{"formula": "Sc2GaAlN4", "sg": "P4/mmm", "case": "at 5 GPa", "xc": "HSE06", "computed band gap [eV]": 1.68}
{"formula": "tetragonal Li₄Co", "sg": "I4/m", "xc": "HSE06", "formation energy from the elements [eV/atom]": 0.11}